Simulation summary

gas-phase dissociation Ti(C5Me5)(OMe)2 → Ti(C5Me5)(OMe) + OCH3 by B2GP-PLYP-D3(BJ)//ωB97X-D3(BJ) (remark: not checked against measurements) => BDE at 0 K 4.58 eV
splitting of a free GaCl2I molecule into neutral GaCl2 and I fragments by ωB97M-V//ωB97X-D3(BJ) (remark: not checked against measurements) => BDE at 0 K 2.81 eV